crystal; system; method; remark; C_Q(¹⁷O) [MHz]
reduced-density amorphous InGaZnO₄ (ρ = 4.75 g cm⁻³); O atom (bonded to 1 In, 1 Ga and 1 Zn at 1.86 to 2.21 Å), defect-free, quenched sample 8; r2SCAN with semicore states; "such values missed their lab check; a learned potential made the glass"; 5.87